Simulation summary

Q: What does r²SCAN give for strontium aluminum niobate (No. 225) (calculated at 300 K)?
A: The force from third-order IFCs as % of that from second-order IFCs at classical thermal displacements is 12, the percent of heat-carrying phonon scattering due to four-phonon processes is 18 and the percent of lattice heat conduction due to interband phonon tunneling is 8.

Q: What does r²SCAN+SOC give for p-type carriers in rock-salt potassium bromide (No. 225)?
A: The thermopower at 900 K for a doping level of 1e+18 cm⁻³ is 810 uV/K, the thermopower at 900 K for a doping level of 1e+19 cm⁻³ is 612 uV/K, the thermopower at 900 K for a doping level of 1e+20 cm⁻³ is 414 uV/K and the thermopower at 900 K for a doping level of 1e+21 cm⁻³ is 224 uV/K.